Compound; Symmetry; System; Method; Calculated bandgap energy [eV]
Sr2Cu3Ge; R-3m; on the lattice of Sr2Pd3Ge; DFT (r2SCAN); 0.00